{"compound": "bond scission of adsorbed MoOCl that gives MoCl* and O* on molybdenum (111)", "method": "rev-vdW-DF2", "length of the breaking Mo-O bond in the transition state [Å]": 2.95, "abs(ν_imag) at the TS, rigid slab [cm-1]": 102, "net adsorbate charge at the transition state from Bader analysis [e]": -1.41, "zero-point energy correction to the forward activation energy [eV]": -0.03}
{"compound": "dissociation of MoO(OH)Br₂* into MoOBr₂* and OH* on Mo/N-terminated β-Mo₂N(001)", "method": "rev-vdW-DF2", "length of the breaking Mo-O bond in the transition state [Å]": 3.19, "abs(ν_imag) at the TS, rigid slab [cm-1]": 168, "net adsorbate charge at the transition state from Bader analysis [e]": -1.37, "zero-point energy correction to the forward activation energy [eV]": -0.03}